Computed values

We ran r2SCAN shifted to the HSE06 gap on RaPtPoO6 (P312) and found that its refractive index at long wavelengths is 2.24, its electronic permittivity is 5.03, its refractive index at 589 nm is 2.48, its birefringence at long wavelengths is 0.302, its birefringence at 589 nm is 0.522 and its onset of direct absorption at 1 per μm is 2.67 eV. We ran r²SCAN on the Hf-Ru-Au compound Hf2RuAu6 (C2/m) and found that its absorption of a small sphere in water (400 to 700 nm) is 12 μm²/μm³ and its absorption of a small sphere in water (700 to 1350 nm) is 4.7 μm²/μm³. When CuNbS2 (copper niobium sulfide) (P6_3/mmc) is calculated with r²SCAN, the electron mass (in the ab plane) is 0.40 m_e and the electron mass (along c) is 0.26 m_e. We ran r²SCAN on KNaAl2O9As2 (Pnma) and found that its quadrupole coupling size (Na) is 3.07 MHz and its highest NQR line (Na) is 1.56 MHz. When the La-Ni-Sn compound La3NiSn (P6_3/mmc) is calculated with r²SCAN, the resistivity times mean free path along worst axis is 26.3 ×10⁻¹⁶ Ω m². When MgNi2O4 (magnesium nickel oxide) (Cm) is calculated with r2SCAN+U, the hole mass (along b) is 1.7 m_e and the hole mass (along a) is 2.2 m_e. We ran r2SCAN+rVV10 on SbBO3 (Cc) and found that its quadrupole coupling size (B) is 2.58 MHz and its highest NQR line (B) is 1.29 MHz. When Zn3AuPdNiZr3 (P-6) is calculated with r²SCAN, the calculated band gap with spin-orbit coupling is 0.00 eV.